DFT results

At the PET-MAD-S 1.6 (machine-learned potential) level, Hg₆S₂TeSe₃ in #1 shows a shear modulus (VRH average) of 13.00 GPa, an aggregate Young's modulus Y (VRH) of 35.73 GPa, a highest Γ-point phonon frequency of the simulation cell of 249.2 cm⁻¹, an excess enthalpy over a mechanical mixture of Cc Hg₃SSe₂ and Cc Hg₃STe₂ of 3.511 meV/atom, a Poisson's ratio (Hill) of 0.374 and an aggregate compressional wave velocity VP of 2.900 km/s.
According to PET-OMat-S (machine-learned potential), Cs₂Pb₂BrCl₅ in #8 has a shear modulus (VRH average) of 6.88 GPa, an aggregate Young's modulus Y (VRH) of 18.16 GPa, a highest Γ-point phonon frequency of the simulation cell of 209.5 cm⁻¹, an excess enthalpy over a mechanical mixture of Cmcm CsPbBr₃ and Cmcm CsPbCl₃ of 0.189 meV/atom, a Poisson's ratio (Hill) of 0.320 and an aggregate compressional wave velocity VP of 2.470 km/s.
At the MACE-MPA-0 (machine-learned potential) level, NbTa₂C₂ in #166 shows a shear modulus (VRH average) of 162.2 GPa, an aggregate Young's modulus Y (VRH) of 413.8 GPa, an elastic tensor component C11 of 535.5 GPa, an elastic tensor component C12 of 161.1 GPa, an elastic tensor component C13 of 202.7 GPa and an elastic tensor component C33 of 568.8 GPa.
At the PET-OMat-S (machine-learned potential) level, ScZr3 in P-6m2 shows a shear modulus (VRH average) of 40.22 GPa, an aggregate Young's modulus Y (VRH) of 103.1 GPa, an elastic tensor component C11 of 134.3 GPa, an elastic tensor component C12 of 48.64 GPa, an elastic tensor component C13 of 48.66 GPa and an elastic tensor component C33 of 150.9 GPa.
At the EAM (force field) level, Ti5Ag in Cmmm shows a shear modulus (VRH average) of 32.00 GPa, an aggregate Young's modulus Y (VRH) of 86.67 GPa, a Poisson's ratio (Hill) of 0.354, an aggregate compressional wave velocity VP of 5.149 km/s, an aggregate shear-wave velocity VS of 2.447 km/s and a θD from the mean sound velocity of 312.8 K.
At the hybrid DFT (HSE06) level, Ca4Mg4Sn3Ge in I4mm shows a shear modulus (VRH average) of 32.47 GPa, an aggregate Young's modulus Y (VRH) of 77.93 GPa, a highest Γ-point phonon frequency of the simulation cell of 279.5 cm⁻¹, an excess enthalpy over a mechanical mixture of P4/nmm CaMgSn and P4/nmm CaMgGe of 9.411 meV/atom, a Poisson's ratio (Hill) of 0.200 and an aggregate compressional wave velocity VP of 4.934 km/s.
At the PET-OMat-S (machine-learned potential) level, KCoS₂ in #160 shows a shear modulus (VRH average) of 35.37 GPa, an aggregate Young's modulus Y (VRH) of 89.18 GPa, an elastic tensor component C11 of 122.9 GPa, an elastic tensor component C12 of 47.26 GPa, an elastic tensor component C13 of 28.77 GPa and an elastic tensor component C33 of 107.6 GPa.
According to MACE-MPA-0+D3(BJ) (machine-learned potential), Hf3TiN4Br4 in Pm has a shear modulus (VRH average) of 18.02 GPa, an aggregate Young's modulus Y (VRH) of 49.01 GPa, a highest Γ-point phonon frequency of the simulation cell of 679.1 cm⁻¹, an excess enthalpy over a mechanical mixture of R-3m TiNBr and R-3m HfNBr of 0.547 meV/atom and a Poisson's ratio (Hill) of 0.359.
At the PET-MAD-S 1.6 (machine-learned potential) level, BaCa₂I₅Br in #8 shows a shear modulus (VRH average) of 6.63 GPa, an aggregate Young's modulus Y (VRH) of 17.70 GPa, a highest Γ-point phonon frequency of the simulation cell of 196.0 cm⁻¹, an excess enthalpy over a mechanical mixture of P-31m BaCa₂Br₆ and P-31m BaCa₂I₆ of 0.908 meV/atom, a Poisson's ratio (Hill) of 0.335 and an aggregate compressional wave velocity VP of 2.625 km/s.
At the PET-OMat-S (machine-learned potential) level, MoRu₄Al₃ in #123 shows a shear modulus (VRH average) of 107.5 GPa, an aggregate Young's modulus Y (VRH) of 278.0 GPa, an elastic tensor component C11 of 366.6 GPa, an elastic tensor component C12 of 160.3 GPa, an elastic tensor component C13 of 143.5 GPa and an elastic tensor component C33 of 384.1 GPa.
At the DFT (PBEsol) level, LiTiRhPb in #216 shows a shear modulus (VRH average) of 48.63 GPa, an aggregate Young's modulus Y (VRH) of 129.6 GPa, an elastic tensor component C11 of 170.4 GPa, an elastic tensor component C12 of 108.6 GPa and an elastic tensor component C44 of 65.92 GPa.
At the MACE-MPA-0 (machine-learned potential) level, AlNbO₄ in #216 shows a shear modulus (VRH average) of 17.29 GPa, an aggregate Young's modulus Y (VRH) of 48.44 GPa, an elastic tensor component C11 of 96.10 GPa, an elastic tensor component C12 of 73.63 GPa, an elastic tensor component C44 of 23.09 GPa and a Poisson's ratio (Hill) of 0.401.